We ran ωB97X-D3(BJ) on the product complex of the gas-phase reaction Hf(CH3O)3Cp + Si(OH)(CH3)(OSiH3)2 → Hf(OSi(CH3)(OSiH3)2)(CH3O)2Cp + CH3OH (singlet; second reactant: a molecular model of a silanol beside a methyl; surface modeled: a low-k organosilicate) and found that its S − S(separated reactants) at 298 K and 1 bar is -259.7 J/(mol K) and its q_Hirshfeld (first reactant fragment) is 0.20 e.
When the antipolar Pbca phase of ZrO2 with Sr substituted on 3.12% of the cation sites and 1.56% of the O sites vacant for charge compensation (Zr31SrO63 SQS supercell, one configuration, matched to the polar phase's (001) plane at +1% biaxial strain, own lowest-energy orientation) is calculated with r2SCAN+rVV10, the effective CN of Sr is 6.3, the d_mean(Sr), bond length is 2.463 Å, the effective CN of Zr is 6.7, the d_mean(Zr), bond length is 2.150 Å, the effective CN of O is 3.4 and the d_mean(O), bond length is 2.149 Å.